- Mn2Ta2O7 in #12: r2SCAN+U electron band mass 2.90 m₀
- CsTlSiS3 in P-1: r2SCAN+rVV10 electron band mass 1.20 m₀
- C in #71: r2SCAN+rVV10 electron band mass 1.00 m₀ [observed: C (diamond, Fd-3m): electron mass 0.386 m_e (single crystal, conductivity, time-resolved cyclotron resonance)]
- Fr2AuAsCl6 in #225: r2SCAN+rVV10 electron band mass 0.27 m₀
- BaV(AsO4)2 in C2/m: r2SCAN+U electron band mass 9.30 m₀
- WHBr6 in #2: r2SCAN+U+rVV10 electron band mass 2.60 m₀
- C8H12N2O8Zn in #14: r2SCAN+rVV10 electron band mass 17.00 m₀
- Bi2Se3 in P21/m: r2SCAN+rVV10 electron band mass 0.20 m₀ [observed: Bi2Se3 (R-3m): electron mass 0.16 m_e (density-of-states, from transport, extrapolated to band edge)]
- ordered Mg0.5Zn0.5F2 in #12: r2SCAN+rVV10 electron band mass 0.54 m₀
- TlBa2Cu2CmO7 in #25: r2SCAN meta-GGA electron band mass 1.00 m₀
- PbMn3Br8 in #166: r2SCAN+U+rVV10 electron band mass 2.70 m₀
- FrKI2 in #166: r2SCAN+rVV10 electron band mass 0.34 m₀
- C9H18ClNO2 in P21: r2SCAN+rVV10 electron band mass 14.00 m₀
- Ca2CdSnCl8 in #10: r2SCAN+rVV10 electron band mass 1.40 m₀
- CrVO4 in #31: r2SCAN+U electron band mass 3.50 m₀
- C16H16N2 in #9: r2SCAN+rVV10 electron band mass 2.10 m₀
- Na3Y3PaSe8 in #166: r2SCAN+rVV10 electron band mass 0.90 m₀
- Rb4PoS in #166: r2SCAN+rVV10 electron band mass 0.31 m₀
- BaPr2NiO5 in #71: r2SCAN+U electron band mass 0.95 m₀
- Rb2SrNpS4 in #10: r2SCAN+rVV10 electron band mass 9.60 m₀
- RbZnAuSe2 in #67: r2SCAN+rVV10 electron band mass 0.37 m₀
- Gd3InO6 in Cmc21: r2SCAN meta-GGA electron band mass 0.50 m₀
- Ag2MoI4O14 in #15: r2SCAN meta-GGA electron band mass 3.20 m₀
- Nb2Co2GaSb in #122: r2SCAN meta-GGA electron band mass 0.61 m₀